Crystal, Case, Theory, Remark, Shortest bond length Si-O [Å], Longest bond length Si-O [Å], Bond length Si-S (to the adsorbate) [Å]
"dehydrated amorphous SiO₂ with strained, exposed Si sites and 1.4 free OH/nm²", "surface Si atom (bonded to 4 O, and to S of the adsorbate; 1.5 Å below the adsorbate-free surface's top heavy atom) beside intact adsorbed PhSH, adsorbed at an areal density of 0.69/nm²", r2SCAN+rVV10, "one small patch, and a learned potential made the glass; the surface is metastable, as it has a lower form", 1.68, 1.73, 2.35